DFT results

diffusion of Sc along the Σ11 (113)[1$\bar{1}$0] symmetric tilt GB in fcc Rh
functional: RPBE
remark: the same calculation in r2SCAN missed its lab check
segregation energy from its most stable site in bulk Rh (negative if bound): -0.24 eV